Calculated properties

crystal & space group & case & functional & remark & E_form [eV] \\
\hline
TiMo3S6Te2 & P1 & neutral Te interstitial, 24-atom cell, from the pure elements & PET-OMat-S (machine-learned potential) & doubtful: it includes the strain energy of another functional's geometry & 3.04 \\
In4Al3P4As3 & P1 & neutral P-on-Al antisite (next to 4 P), 28-atom cell, from the pure elements & rMS-RPBEl & doubtful: it includes the strain energy of another functional's geometry & 3.19 \\
Ca2RhAl3 & R-3m & neutral Al vacancy, 24-atom cell, from the pure elements & PET-OMat-S (machine-learned potential) & - & 1.46 \\
Sn4Ga3MgSr2 & P-4m2, no. 115 & neutral V_Sn center (site 3 of 3), vs. pure elements, 30 atoms/cell & r2SCAN+SOC & doubtful: it includes the strain energy of another functional's geometry & 0.67 \\
Cr3Mo5N8 & Pmm2, no. 25 & neutral C_i center, vs. pure elements, 32 atoms/cell & HSE & doubtful: it includes the strain energy of another functional's geometry & 2.63 \\
GaIn6N7 & Imm2, no. 44 & neutral Ga_i center, vs. pure elements, 28 atoms/cell & HSE & doubtful: it includes the strain energy of another functional's geometry & 4.53 \\
Al2Ga4As5Sb & P1, no. 1 & neutral V_As center (site 1 of 5), vs. pure elements, 24 atoms/cell & r²SCAN & - & 3.20 \\
GaAl2B3N6 & P31m, no. 157 & neutral V_B center, vs. pure elements, 36 atoms/cell & GGA-PBEsol & doubtful & 6.52 \\
AlInAsSb & P-4m2, no. 115 & neutral Sb_Al center, vs. pure elements, 32 atoms/cell & r²SCAN & - & 2.13 \\
SnAlPt5 & P4/mmm, no. 123 & neutral Al_Sn center, vs. pure elements, 28 atoms/cell & HSE & doubtful: it includes the strain energy of another functional's geometry & -0.89 \\
Pt8La2P & Cm, no. 8 & neutral La_Pt center (site 2 of 5), vs. pure elements, 33 atoms/cell & GGA-PBEsol & - & 2.33 \\
Al7P4As3 & Cm, no. 8 & neutral As_Al center (site 2 of 7), vs. pure elements, 42 atoms/cell & PET-OMat-S (machine-learned potential) & - & 2.35 \\
Ge5Si & C2 & neutral Cu interstitial, 48-atom cell, Si-rich & r2SCAN+SOC & doubtful: it includes the strain energy of another functional's geometry & 1.10 \\
Au2GeSb & R-3m, no. 166 & neutral Ge_Sb center, vs. pure elements, 28 atoms/cell & GGA-PBEsol & - & 0.29 \\
TiHfSe3Te & P21/m, no. 11 & neutral Cu_i center, vs. pure elements, 24 atoms/cell & r2SCAN+D3(BJ) & - & 0.31 \\
AlCd2LiSe4 & I-4, no. 82 & neutral Li_Cd center (site 2 of 2), vs. pure elements, 40 atoms/cell & GGA-PBEsol & - & 0.28 \\
Ca2Pt3InGa4 & P-4m2 & neutral Ga vacancy (site 3 of 3), 30-atom cell, from the pure elements & PET-OMat-S (machine-learned potential) & - & 0.42 \\
Y2BiSbO8 & Cmmm & neutral Bi-on-Y antisite, 24-atom cell, from the pure elements & SevenNet-l3i5 (machine-learned potential) & - & 6.02 \\
NiRu2Sc3 & P4/mmm, no. 123 & neutral H_i center, vs. pure elements, 24 atoms/cell & r2SCAN+SOC & - & -0.67 \\
Cd4Zn4Se7Te & P3m1 & neutral Se vacancy (site 6 of 7), 48-atom cell, from the pure elements & MACE-MPA-0 (machine-learned potential) & - & 3.28 \\
MgNa4Si2Se6 & C2, no. 5 & neutral V_Na center (site 3 of 4), vs. pure elements, 26 atoms/cell & HSE & doubtful: it includes the strain energy of another functional's geometry & 3.30 \\
SrBi2O6 & P63/mcm & neutral O vacancy, 36-atom cell, from the pure elements & GGA-PBEsol & - & 1.62 \\
AlCo7 & Fm-3m, no. 225 & neutral B_i center, 32-atom simulation cell, Al-rich chemical potentials & SCAN+rVV10 & doubtful: it includes the strain energy of another functional's geometry & 1.57 \\
ZrCu6Ga6 & C2/m & neutral Ga vacancy (site 1 of 3), 26-atom cell, from the pure elements & r²SCAN & - & 1.72 \\
AgRhMg5 & P4/mmm, no. 123 & neutral Ag_i center, vs. pure elements, 28 atoms/cell & HSE & doubtful: it includes the strain energy of another functional's geometry & -0.70 \\
ordered Sn0.125Ge0.875 & Imm2, no. 44 & neutral Ge_Sn center, 32-atom simulation cell, Ge-rich chemical potentials & LDA & doubtful: it includes the strain energy of another functional's geometry & 0.43 \\
W3Nb13 & Amm2, no. 38 & neutral V_Nb center (site 2 of 7), 32-atom simulation cell, Nb-rich chemical potentials & r²SCAN & - & 3.04 \\
TlAsTe2 & R3m & neutral Te vacancy (site 2 of 2), 28-atom cell, from the pure elements & r2SCAN+SOC & doubtful: it includes the strain energy of another functional's geometry & 1.61 \\
PdTi8Si2Sb4 & C2, no. 5 & neutral Ar_i center, vs. pure elements, 30 atoms/cell & rMS-RPBEl & doubtful: it includes the strain energy of another functional's geometry & 5.93 \\
CdHgSTe & Pm & neutral Cd vacancy (next to 2 S and 2 Te), 24-atom cell, from the pure elements & GGA-PBEsol & - & 2.44 \\
V14MoIr & P4/mmm & neutral Ir-on-V antisite (site 2 of 5), 32-atom cell, from the pure elements & GGA-PBEsol & - & -1.83 \\
LiF2H & P63/mmc, no. 194 & neutral H_i center, vs. pure elements, 32 atoms/cell & GGA-PBEsol & - & 2.96 \\